Computed values

C3H7MnNO6 (space group Pna21) by r2SCAN+U+rVV10 -> absolute value of eQV_zz/h at the manganese nucleus 10.9 MHz, maximum manganese nuclear quadrupole resonance (NQR) frequency 3.06 MHz
AlB14Ca (space group Imma) by r2SCAN -> absolute value of eQV_zz/h at the aluminum nucleus 13.8 MHz, maximum aluminum nuclear quadrupole resonance (NQR) frequency 3.75 MHz
ordered CaBr0.5Cl1.5 (space group R-3m) by r2SCAN+rVV10 -> absolute value of eQV_zz/h at the chlorine nucleus 3.93 MHz, maximum chlorine nuclear quadrupole resonance (NQR) frequency 1.98 MHz
Rb2HfF6 (space group P-3m1) by r2SCAN -> absolute value of eQV_zz/h at the hafnium nucleus 869 MHz, maximum hafnium nuclear quadrupole resonance (NQR) frequency 186 MHz, electric field gradient (EFG) V_zz at fluorine nuclei 2.55 ×10²¹ V/m², F quadrupolar asymmetry parameter η_Q 0.32
Cs4NaNp3O12 (space group I4/mmm) by r2SCAN+U -> absolute value of eQV_zz/h at the sodium nucleus 0.123 MHz, maximum sodium nuclear quadrupole resonance (NQR) frequency 0.062 MHz
CaNi2Ga5 (space group Immm) by r2SCAN -> absolute value of eQV_zz/h at the nickel nucleus 2.35 MHz, maximum nickel nuclear quadrupole resonance (NQR) frequency 1.18 MHz
Ga2InNi (space group Cmcm) by r2SCAN -> absolute value of eQV_zz/h at the indium nucleus 297 MHz, maximum indium nuclear quadrupole resonance (NQR) frequency 45.9 MHz, electric field gradient (EFG) V_zz at gallium nuclei 2.85 ×10²¹ V/m², Ga quadrupolar asymmetry parameter η_Q 0.60, absolute value of eQV_zz/h at the gallium nucleus 11.8 MHz, maximum gallium nuclear quadrupole resonance (NQR) frequency 6.23 MHz
AlCl7S (space group Pc) by r2SCAN+rVV10 -> absolute value of eQV_zz/h at the sulfur nucleus 26.5 MHz, maximum sulfur nuclear quadrupole resonance (NQR) frequency 13.3 MHz
InLa4NSb (space group Cmcm) by r2SCAN+rVV10 -> absolute value of eQV_zz/h at the nitrogen nucleus 1.87 MHz, maximum nitrogen nuclear quadrupole resonance (NQR) frequency 1.41 MHz
Ga2IrPd (space group P4/mmm) by r2SCAN -> absolute value of eQV_zz/h at the gallium nucleus 9.12 MHz, maximum gallium nuclear quadrupole resonance (NQR) frequency 4.56 MHz
Cl8Hg2KLa (space group P-1) by r2SCAN+rVV10 -> absolute value of eQV_zz/h at the lanthanum nucleus 61.9 MHz, maximum lanthanum nuclear quadrupole resonance (NQR) frequency 13.2 MHz
Rb2La2PaS6 (space group C2/m) by r2SCAN+rVV10 -> absolute value of eQV_zz/h at the lanthanum nucleus 40.3 MHz, maximum lanthanum nuclear quadrupole resonance (NQR) frequency 8.64 MHz
BaCu4Ga4 (space group I4/m) by r2SCAN -> absolute value of eQV_zz/h at the copper nucleus 21.8 MHz, maximum copper nuclear quadrupole resonance (NQR) frequency 10.9 MHz, electric field gradient (EFG) V_zz at gallium nuclei -4.25 ×10²¹ V/m², Ga quadrupolar asymmetry parameter η_Q 0.37, absolute value of eQV_zz/h at the gallium nucleus 17.6 MHz, maximum gallium nuclear quadrupole resonance (NQR) frequency 8.98 MHz
AlCl3NS (space group P21/c) by r2SCAN+rVV10 -> absolute value of eQV_zz/h at the nitrogen nucleus 2.69 MHz, maximum nitrogen nuclear quadrupole resonance (NQR) frequency 2.09 MHz, electric field gradient (EFG) V_zz at sulfur nuclei 21.0 ×10²¹ V/m², S quadrupolar asymmetry parameter η_Q 0.79, absolute value of eQV_zz/h at the sulfur nucleus 35.2 MHz, maximum sulfur nuclear quadrupole resonance (NQR) frequency 19.3 MHz
NbTiWZn (space group P4mm) by r2SCAN -> absolute value of eQV_zz/h at the zinc nucleus 6.61 MHz, maximum zinc nuclear quadrupole resonance (NQR) frequency 1.98 MHz
Ag3Mg2Sr (space group Cmcm) by r2SCAN -> absolute value of eQV_zz/h at the magnesium nucleus 3.41 MHz, maximum magnesium nuclear quadrupole resonance (NQR) frequency 0.997 MHz
LaMoOP (space group P4/nmm) by r2SCAN -> absolute value of eQV_zz/h at the oxygen nucleus 0.755 MHz, maximum oxygen nuclear quadrupole resonance (NQR) frequency 0.227 MHz
Ca2Ir3MnSi4 (space group P-4m2) by r2SCAN -> absolute value of eQV_zz/h at the manganese nucleus 18.7 MHz, maximum manganese nuclear quadrupole resonance (NQR) frequency 5.62 MHz
MgZrZn17 (space group R3m) by r2SCAN -> absolute value of eQV_zz/h at the zirconium nucleus 7.01 MHz, maximum zirconium nuclear quadrupole resonance (NQR) frequency 2.10 MHz
CoIn3Tm8 (space group P63mc) by r2SCAN -> absolute value of eQV_zz/h at the indium nucleus 92.8 MHz, maximum indium nuclear quadrupole resonance (NQR) frequency 14.6 MHz
C13H17N5OS2Zn (space group P-1) by r2SCAN+rVV10 -> absolute value of eQV_zz/h at the oxygen nucleus 10.4 MHz, maximum oxygen nuclear quadrupole resonance (NQR) frequency 2.80 MHz
FeRh4Zn2Ge (space group P4/mmm) by r2SCAN -> absolute value of eQV_zz/h at the germanium nucleus 1.25 MHz, maximum germanium nuclear quadrupole resonance (NQR) frequency 0.208 MHz
Sr2Ir4Sn3Sb (space group P-4m2) by r2SCAN -> absolute value of eQV_zz/h at the antimony nucleus 152 MHz, maximum antimony nuclear quadrupole resonance (NQR) frequency 45.5 MHz
SrMgIn6 (space group P4/mmm) by r2SCAN -> absolute value of eQV_zz/h at the magnesium nucleus 3.72 MHz, maximum magnesium nuclear quadrupole resonance (NQR) frequency 1.12 MHz